## oxygen interstitial near the heterointerface of an amorphous La₂O₃ film on amorphous SiO₂, a-SiO₂, 4.8 Å from interface 2, bonding 1 O + 1 Si (charge 0) / 2 Si (charge -2)
DFT-r2SCAN results
remark: one site in one model; a metastable level in HSE06; the same calculation in HSE06 missed its lab check
transition level above valence band of amorphous La2O3 (0/-1): 0.87 eV